First-principles data

Q: What does r²SCAN+rVV10 give for the band of the torsion of CH3 bonded to C (one mode per cell) at the reacting site after the step O-H* + Si(nPr)Cl3 → O-Si(nPr)Cl2* + HCl on hydroxylated (101) face of α-cristobalite SiO₂ with 4.9 OH nm⁻² present as single silanols (simulation cell of 1.6 nm²) (remark: such values missed their lab check in r2SCAN+rVV10; the product may have lower forms; less sure, as it couples to atoms that were held)?
A: The harmonic wavenumber is 300 cm⁻¹ and the harmonic wavenumber after deuteration (H → D) is 216 cm⁻¹.

Q: What does rev-vdW-DF2 give for the band of the Ru-C stretch of CH bonded to two C and Ru (the higher in wavenumber of 2 such; one mode per cell) at the reacting site after the step Si-H* + RuCp2 → Si-Ru(C5H5)* + CpH on H-saturated Si(100)-2×1 (two H per dimer, one on each Si) (simulation cell of 1.2 nm²) (remark: the product may have lower forms)?
A: The harmonic wavenumber is 413 cm⁻¹.